Simulation summary

Crystal; Space group; experiment; Functional; Remark; Formation energy [eV per atom]
TaRuO₄ (tantalum ruthenium oxide); Cmmm; -; DFT (PBEsol); doubtful: it includes the strain energy of another functional's geometry; -1.93
Sn₂Ge₃Si₃; P3m1; -; DFT (r2SCAN); doubtful: it includes the strain energy of another functional's geometry; 0.11
Ni₂InSb (nickel indium antimonide); Immm; -; MACE-MPA-0 (machine-learned potential); -; 0.03
Ba2HfPbO6; P4/mmm; -; DFT (LDA); doubtful: it includes the strain energy of another functional's geometry; -2.89
Nb₃Co₃Ge₂Si; P6̄2m; -; DFT (r2SCAN); doubtful: it includes the strain energy of another functional's geometry; -0.43
intermetallic MnFeCo₂Ni₄; Pmm2; -; rSCAN; doubtful: it includes the strain energy of another functional's geometry; -0.12
10H-SiC; P3m1; SiC (β, F-43m): formation enthalpy -65.27 kJ/mol (298.15 K); DFT (PBEsol); -; -0.27
orthorhombic LaTaO₄; -; -; DFT (r2SCAN); doubtful: it includes the strain energy of another functional's geometry; -3.56
ZnAl2P2I2; P1; -; rVV10; doubtful: it includes the strain energy of another functional's geometry; -0.48
Pb₂CoZnO₄ (lead cobalt zinc oxide); P4/mmm; -; DFT (PBEsol); -; -0.89
AgZn₂InTe₄ (silver zinc indium telluride); I4̄2m; -; SevenNet-0 (machine-learned potential); -; -0.40
Sc₂InGaS₆ (scandium indium gallium sulfide); P6̄m2; -; DFT (r2SCAN); -; -1.31